DFT results

With r2SCAN+rVV10, we obtain for an F atom (in F4W; bonded to W; one of 2 alike) of reacted WF6 (split into F4W (on Si and Ti), F (on Si and Ti) and F (on Ti)) on bare C54-TiSi2(001) (coverage 0.64 per nm²) (remark: the thin slab distorts; the surface is metastable, as it has a lower form; other products may be lower) a bond length F-W of 1.88 Å and a height above the adsorbate-free surface's top heavy atom of 2.7 Å.

With r2SCAN+rVV10, we obtain for an F atom (in F5W; bonded to W) of the adsorbed product of the step N-H* + WF6 → N-WF5* + HF on AlN(10-10) with one NH2 on each surface Al atom and one H on each surface N atom (adsorbed at an areal density of 1.08/nm²) (remark: the product may have lower forms) a bond length F-W of 1.93 Å and a height above the adsorbate-free surface's top heavy atom of 2.9 Å.

Calculations on an F atom (in F5W; bonded to W) of the adsorbed product of the step WF6 → WF5* + F* on clean Ru(0001) (adsorbed at an areal density of 0.99/nm²) with r2SCAN+rVV10 (remark: the product may have lower forms) yield a bond length F-W of 1.85 Å and a height above the adsorbate-free surface's top heavy atom of 3.5 Å.